Compound; Case; Functional; Remark; Result
F-43m GaSb with [Ge_Sb] = 1.1×10²¹ cm⁻³ (6.25% of Sb sites); ordered doping with neutral centers, lattice parameters constrained to undoped r2SCAN+rVV10 values, excluding spin-orbit coupling; DFT-r2SCAN; not checked against measurements; Fermi level below the valence band edge (undoped host with as many holes in jellium) 0.385 eV
2H-MoS2 (P63/mmc) with V on 3.12% of the Mo sites (5.8×10²⁰ cm⁻³); bulk layered crystal, periodic array of neutral dopants, at the undoped r2SCAN+rVV10 lattice, no spin-orbit coupling; TASK on r2SCAN+rVV10 geometries; not checked against measurements; Fermi level below the valence band edge (undoped host with as many holes in jellium) 0.334 eV
InSb (space group F-43m) doped with 4.5×10²⁰ cm⁻³ Zn occupying 3.12% of the In sublattice; ordered doping with neutral centers, lattice parameters constrained to undoped r2SCAN+rVV10 values, excluding spin-orbit coupling; DFT-r2SCAN; not checked against measurements; Fermi level below the valence band edge (undoped host with as many holes in jellium) 0.199 eV
GaP (F-43m) with Si on 1.56% of the P sites (3.9×10²⁰ cm⁻³); periodic array of neutral dopants, at the undoped r2SCAN lattice, no spin-orbit coupling; DFT-r2SCAN; not checked against measurements; "Fermi level below the valence band edge (undoped host with as many holes in rigid bands) 0.137 eV; density of states at the Fermi level (undoped host with as many holes in rigid bands) 4.3e+21 per eV per cm³"
InSb (space group F-43m) doped with 9.0×10²⁰ cm⁻³ Cd occupying 6.25% of the In sublattice; ordered doping with neutral centers, lattice parameters constrained to undoped r2SCAN+rVV10 values, excluding spin-orbit coupling; HSE06 on r2SCAN geometries; not checked against measurements; Fermi level below the valence band edge (undoped host with as many holes in jellium) 0.316 eV
BAs (space group F-43m) doped with 5.7×10²⁰ cm⁻³ Si occupying 1.56% of the As sublattice; periodic dopants in charge state q = 0, undoped lattice parameters from r2SCAN, w/o SOC; LAK on r2SCAN geometries; not checked against measurements; "Fermi level below the valence band edge 0.242 eV; Fermi level below the conduction band edge 1.916 eV"
GaAlAs2 (P-4m2) with a substitutional Be concentration of 3.4×10²⁰/cm³ (3.12% of Ga lattice sites); ordered alloy, neutral dopants in a periodic supercell, undoped r2SCAN lattice parameters, without SOC; LAK on r2SCAN geometries; not checked against measurements; "Fermi level below the valence band edge 0.118 eV; Fermi level below the conduction band edge 1.930 eV"
Fd-3m germanium host with vanadium impurities at 3.12% occupancy of the Ge site (1.4×10²¹ cm⁻³); periodic neutral impurities, r2SCAN lattice of the undoped host, spin-orbit coupling neglected, conduction band minimum taken at the L point; HSE06 on r2SCAN geometries; not checked against measurements; "Fermi level below the valence band edge (undoped host with as many holes in rigid bands) 0.489 eV; density of states at the Fermi level (undoped host with as many holes in rigid bands) 4.7e+21 per eV per cm³"
GaAlAs2 (P-4m2) with a substitutional Cd concentration of 3.4×10²⁰/cm³ (3.12% of Al lattice sites); ordered alloy, neutral dopants in a periodic supercell, undoped r2SCAN lattice parameters, without SOC; DFT-r2SCAN; not checked against measurements; Fermi level below the valence band edge (undoped host with as many holes in jellium) 0.121 eV
P-4m2 InAlP2 doped with 1.4×10^21 cm^-3 C on P sites (6.25% substitution); ordered alloy, neutral dopants in a periodic supercell, undoped r2SCAN lattice parameters, without SOC; TASK on r2SCAN geometries; not checked against measurements; "Fermi level below the valence band edge 0.294 eV; Fermi level below the conduction band edge 2.835 eV"
InSb (F-43m) with Si on 1.56% of the Sb sites (2.3×10²⁰ cm⁻³); periodic array of neutral dopants, at the undoped r2SCAN+rVV10 lattice, no spin-orbit coupling; DFT-r2SCAN; not checked against measurements; "Fermi level below the valence band edge (undoped host with as many holes in rigid bands) 0.128 eV; density of states at the Fermi level (undoped host with as many holes in rigid bands) 2.7e+21 per eV per cm³"
AlAs (F-43m) with Mg on 1.56% of the Al sites (3.4×10²⁰ cm⁻³); periodic array of neutral dopants, at the undoped r2SCAN lattice, no spin-orbit coupling; TASK on r2SCAN geometries; not checked against measurements; "Fermi level below the valence band edge (undoped host with as many holes in rigid bands) 0.091 eV; density of states at the Fermi level (undoped host with as many holes in rigid bands) 5.6e+21 per eV per cm³"